First-principles data

| Compound | Symmetry | System | experimental value | Functional | Remark | Result |
|---|---|---|---|---|---|---|
| CoRu2S6 | Pca21 | - | - | r2SCAN+rVV10 | the magnetic order is undecided | net magnetization 0.1 μB per atom |
| AgCrVO4 | Pnma | - | - | r2SCAN+U | - | cell volume per atom 10 Å^3/atom |
| (211)-oriented Ge3N4 surface | I-43d, #220 | - | - | r2SCAN | may be polar | E_surf 2.3 J/m^2 |
| Ir5SiTa2 | P-4m2, #115 | - | - | r2SCAN | - | net magnetization 0.0 μB per atom |
| Li2RuVO6 | Pc | (101) surface | - | r2SCAN | may be polar | E_surf 1.0 J/m^2 |
| Mn3As4 | C2/m | - | - | r2SCAN | - | E_form -0.3 eV atom⁻¹ |
| Pd2Se4Ta | P21/m, #11 | - | - | r2SCAN+rVV10 | - | net magnetization 0.0 μB per atom |
| Ir2O7Sn | Cmc21, #36 | - | - | r2SCAN+rVV10 | - | largest atomic magnetic moment 0.62 μB; saturation magnetization 0.00 T; magnitude of the spin polarisation P at the Fermi energy 75 % |
| Ga8Si | Cmce, #64 | - | - | r2SCAN | - | ρ 5.69 g/cm3; energy relative to the most stable decomposition products 67 meV per atom; cohesive energy 2.98 eV atom⁻¹; total density of states (TDOS) at EF 0.23 per eV per atom |
| MgO6SnY2 | P21/c, #14 | - | - | r2SCAN | - | bulk modulus 163 GPa |
| As2Ba2Mn2Te5Zn4 | I-4m2, #119 | - | - | r2SCAN+rVV10 | - | cell volume per atom 28 Å^3/atom |
| RuSeZr | F-43m, #216 | - | - | the RPA on formation and cohesion (on r2SCAN's orbitals) | from hcp Zr | random-phase-approximation (RPA) formation energy -0.70 eV atom⁻¹ |
| Cu3LaSb2 | P21/m, #11 | - | - | r2SCAN+rVV10 | - | cell volume per atom 20 Å^3/atom |
| ZnTe | P42/mnm | - | ZnTe (F-43m): band gap 2.3 eV (bulk); ZnTe (sphalerite, F-43m): band gap 2.2 eV | HSE06 | - | computed minimum vertical gap between the valence and conduction bands 2.41 eV; computed Eg^SOC 2.11 eV |
| Au5MoP4 | P4/mmm, #123 | - | - | r2SCAN+rVV10 | - | largest atomic magnetic moment 0.41 μB; saturation magnetization 0.00 T; magnitude of the spin polarisation P at the Fermi energy 0.00 %; magnetic energy difference ΔE = E_other − EFM (lowest-energy other order) -11 meV per magnetic atom |
| CrLu2NiO6 | P21/c, #14 | - | - | r2SCAN+U | - | G 89 GPa; modulus of elasticity 232 GPa |